Mo2N (fcc metal with ordered N in half of its octahedral holes)(001) / hcp Ru(0001) junction, sequence from the lowest layer up, 6:17 near-coincidence of surface cells, strains within 1.8%, 4° rotation between one crystal's close-packed rows and the next's; r2SCAN (remark: an idealized interface); net Bader charge per area of the lower Mo2N: 1.5 e/nm²; net Bader charge per area of the upper Ru: -1.5 e/nm²